DFT results

r2SCAN+rVV10 predicts that a surface Si atom (bonded to F and 3 N; 1.7 Å below the adsorbate-free surface's top heavy atom) beside adsorbed atomic O on amorphous Si3N4 with 4.3 F and 4.3 NH per nm² (coverage 0.86 per nm²) (remark: one small patch, and a learned potential made the glass; the surface is metastable, as it has a lower form; a bond of the surface opens) has a bond length Si-F of 1.59 Å, a shortest bond length Si-N of 1.70 Å and a longest bond length Si-N of 1.72 Å.